Relaxed structures from a DFT study of Ir(acac)3 adsorbed on Ir(211) precovered with 5.5 CH3 per nm²

They can include metastable forms and reference structures, such as a clean host or a free molecule. Learned potentials proposed many of the starting structures, and made any amorphous part.

A slab (C25H51Ir121O6), relaxed in rev-vdW-DF2 with the first 60 atoms held:
203
Lattice="13.643 0 0 -2.7286 13.3674 0 0 0 32.5" pbc="T T F"
Ir 6.822 0 6
Ir -0.273 1.337 6
Ir 6.276 2.674 6
Ir -0.819 4.01 6
Ir 5.73 5.347 6
Ir -1.364 6.684 6
Ir 5.184 8.02 6
Ir -1.91 9.357 6
Ir 4.639 10.694 6
Ir -2.456 12.031 6
Ir 2.183 0.446 6.788
Ir 8.732 1.782 6.788
Ir 1.637 3.119 6.788
Ir 8.186 4.456 6.788
Ir 1.091 5.792 6.788
Ir 7.64 7.129 6.788
Ir 0.546 8.466 6.788
Ir 7.094 9.803 6.788
Ir 0 11.139 6.788
Ir 6.549 12.476 6.788
Ir 11.187 0.891 7.575
Ir 4.093 2.228 7.575
Ir 10.642 3.565 7.575
Ir 3.547 4.901 7.575
Ir 10.096 6.238 7.575
Ir 3.002 7.575 7.575
Ir 9.55 8.912 7.575
Ir 2.456 10.248 7.575
Ir 9.004 11.585 7.575
Ir 1.91 12.922 7.575
Ir 0 0 8.363
Ir 6.549 1.337 8.363
Ir -0.546 2.674 8.363
Ir 6.003 4.01 8.363
Ir -1.091 5.347 8.363
Ir 5.457 6.684 8.363
Ir -1.637 8.02 8.363
Ir 4.912 9.357 8.363
Ir -2.183 10.694 8.363
Ir 4.366 12.031 8.363
Ir 9.004 0.446 9.151
Ir 1.91 1.782 9.151
Ir 8.459 3.119 9.151
Ir 1.364 4.456 9.151
Ir 7.913 5.792 9.151
Ir 0.819 7.129 9.151
Ir 7.367 8.466 9.151
Ir 0.273 9.803 9.151
Ir 6.822 11.139 9.151
Ir -0.273 12.476 9.151
Ir 4.366 0.891 9.938
Ir 10.914 2.228 9.938
Ir 3.82 3.565 9.938
Ir 10.369 4.901 9.938
Ir 3.274 6.238 9.938
Ir 9.823 7.575 9.938
Ir 2.729 8.912 9.938
Ir 9.277 10.248 9.938
Ir 2.183 11.585 9.938
Ir 8.732 12.922 9.938
Ir 6.796 0.003 10.711
Ir 13.346 1.335 10.711
Ir 6.261 2.675 10.713
Ir 12.809 4.008 10.716
Ir 5.711 5.342 10.721
Ir 12.255 6.678 10.716
Ir 5.157 8.008 10.711
Ir 11.72 9.356 10.71
Ir 4.617 10.689 10.704
Ir 11.163 12.022 10.717
Ir 2.15 0.437 11.482
Ir 8.704 1.796 11.473
Ir 1.609 3.099 11.477
Ir 8.16 4.449 11.487
Ir 1.066 5.785 11.466
Ir 7.615 7.127 11.486
Ir 0.517 8.462 11.48
Ir 7.063 9.784 11.469
Ir -0.027 11.133 11.48
Ir 6.519 12.476 11.451
Ir 11.203 0.897 12.275
Ir 4.078 2.234 12.268
Ir 10.651 3.575 12.288
Ir 3.564 4.914 12.295
Ir 10.113 6.244 12.28
Ir 3.009 7.571 12.329
Ir 9.552 8.917 12.29
Ir 2.435 10.257 12.298
Ir 9.013 11.578 12.273
Ir 1.906 12.914 12.317
Ir 6.557 1.337 13.095
Ir 13.083 2.677 13.109
Ir 6.006 4.018 13.117
Ir -1.084 5.353 13.134
Ir 5.465 6.682 13.11
Ir 11.991 8.008 13.098
Ir 4.901 9.363 13.072
Ir 11.459 10.691 13.116
Ir 4.362 12.033 13.077
Ir 10.883 13.36 13.092
Ir 8.978 0.455 13.748
Ir 6.795 11.137 13.739
Ir 1.361 4.433 13.766
Ir 7.916 5.797 13.783
Ir 0.822 7.123 13.775
Ir -0.309 12.471 13.767
Ir 1.832 1.739 13.907
Ir 8.441 3.113 13.916
Ir 7.317 8.492 13.883
Ir 0.229 9.775 13.863
Ir 4.321 0.879 14.506
Ir 10.869 2.184 14.547
Ir 3.753 3.507 14.532
Ir 9.231 10.28 14.541
Ir 10.303 4.92 14.563
Ir 3.205 6.196 14.607
Ir 9.705 7.574 14.59
Ir 2.717 8.893 14.557
Ir 2.17 11.592 14.641
Ir 8.541 12.886 14.597
H 5.469 8.553 15.847
C -0.397 9.457 15.847
H 5.432 11.192 15.809
C 1.289 1.45 15.926
C 6.562 8.518 15.857
H -1.245 8.759 15.857
H 0.415 0.79 15.98
C 7.922 2.887 15.965
H 7.202 2.062 16.056
H 4.49 1.33 16.326
C 4.321 2.497 16.281
H 7.477 3.824 16.323
H 6.909 7.606 16.348
H -0.711 10.421 16.263
C 10.196 10.732 16.338
C 3.353 11.044 16.334
H 10.703 11.709 16.319
H 4.677 12.741 16.259
C 11.787 2.209 16.415
H 1.046 2.414 16.393
H 12.618 2.922 16.383
H 5.978 5.409 16.417
H 0.414 9.021 16.436
H 6.941 9.394 16.405
O 3.368 9.637 16.426
H 2.119 0.985 16.473
H 0.996 4.514 16.467
C 11.067 5.183 16.471
H -0.098 5.925 16.546
C 4.709 11.667 16.494
H 8.809 2.658 16.572
H 11.91 4.514 16.628
H 10.925 9.949 16.558
C 7.879 12.736 16.594
H 12.184 1.243 16.731
H 5.278 2.872 16.666
H 11.387 6.209 16.665
C 9.502 7.731 16.671
H 9.882 0.158 16.835
H 3.295 4.792 16.827
H 7.422 11.757 16.791
C 3.242 5.883 16.878
C 2.189 11.727 16.858
H 3.506 2.59 17.019
C 0.749 5.425 17.029
H 8.844 8.555 16.961
H 2.307 12.81 16.987
H 11.021 2.545 17.132
C 1.906 6.364 17.117
H 9.089 6.789 17.059
H 10.495 7.901 17.117
H 9.413 10.738 17.112
H 10.248 4.913 17.163
H 8.763 12.848 17.241
H -0.444 12.415 17.311
C 5.69 5.635 17.458
C 4.431 6.447 17.474
O 1.599 7.536 17.52
H 5.056 11.516 17.527
C 1.254 11.2 17.821
H 5.516 4.675 17.97
H 6.498 6.175 17.963
H 0.445 5.157 18.057
O 4.496 7.564 18.079
C 0.068 12.033 18.205
Ir 2.945 8.825 18.255
O 1.4 10.114 18.471
H -0.628 11.447 18.817
H 0.408 12.907 18.787
O 4.249 10.125 19.063
O 2.475 7.958 20.007
H 6.543 10.887 20.129
C 4.554 10.122 20.312
H 5.305 12.13 20.355
C 5.617 11.124 20.675
C 3.021 8.302 21.121
C 3.996 9.295 21.298
H 5.825 11.134 21.751
H 2.698 6.446 22.14
C 2.52 7.519 22.305
H 4.361 9.439 22.313
H 1.433 7.655 22.4
H 3.006 7.828 23.237
